Calculated properties

According to DFT-PBEsol, potassium hafnium chloride (KHfCl3) (P63/mmc) has a calculated E_gap of 0.00 eV.
At the rev-vdW-DF2 level, a 2D slab of WMo2SSe5 (Cm) (2 layers thick) shows a calculated E_gap of 1.17 eV.